First-principles data

gallium selenide (GaSe), neutral Ga on the Se site in a sheet, 32-atom cell by PBEsol (remark: doubtful) -> electron affinity (EA) 4.50 eV